Q: What does LAK on r2SCAN+rVV10 geometries give for 2H-MoS2 (P63/mmc) with Br on 1.56% of the S sites (5.8×10²⁰ cm⁻³) (bulk layered crystal, periodic array of neutral dopants, at the undoped r2SCAN+rVV10 lattice, site symmetry m, no spin-orbit coupling) (remark: not checked against measurements; another form is close in energy, and other methods may prefer it)?
A: The energy of the conduction valley at K relative to the band edge (undoped host) is 0.038 eV and the change on doping in the energy of the conduction valley at K relative to the band edge is 0.031 eV.

Task: estimate the HSE06 on r2SCAN+rVV10 geometries result for 2H-MoS2:C (P63/mmc, [C] = 7.7×10²⁰ cm⁻³, 2.08% of S sites) (bulk layered structure, periodically repeated neutral impurities, r2SCAN+rVV10 lattice of the pure host, spin-orbit coupling not included) (remark: not checked against measurements).
Answer: energy of the conduction valley at K relative to the band edge (undoped host) 0.001 eV and change on doping in the energy of the conduction valley at K relative to the band edge -0.095 eV

Q: What does LAK on r2SCAN+rVV10 geometries give for 2H-MoTe2:Br (P63/mmc, [Br] = 5.4×10²⁰ cm⁻³, 2.08% of Te sites) (bulk layered host, neutral dopants in periodic supercell geometry, lattice held at undoped r2SCAN+rVV10 values, site sym. m, w/o SOC) (remark: not checked against measurements; another form is close in energy, and other methods may prefer it)?
A: The energy of the conduction valley at K relative to the band edge (undoped host) is 0.172 eV, the change on doping in the energy of the conduction valley at K relative to the band edge is -0.010 eV, the depth of the valence valley at K below the valence band edge (undoped host) is 0.025 eV and the change on doping in the depth of the valence valley at K below the valence band edge is -0.013 eV.